Calculated properties

- gaseous Zr(NMe2)(OH), name: (dimethylamido)(hydroxo)zirconium: binary-encounter-Bethe (BEB) theory on G0W0 levels//ωB97X-D3(BJ) (remark: not checked against measurements; a ground state's spin is unsure; spin-contaminated) peak total electron-impact ionisation cross-section 17.2 Å², position of the maximum in the electron ionisation cross-section 68 eV